## Ba2PbBiO6 (C2/m)
G0W0@r²SCAN results
band narrowing at EF from r2SCAN to G0W0: -12 %
width of the occupied bands in r²SCAN-based single-shot GW: 9.22 eV
quasiparticle renormalization factor Z at EF from G₀W₀ on top of r²SCAN: 0.67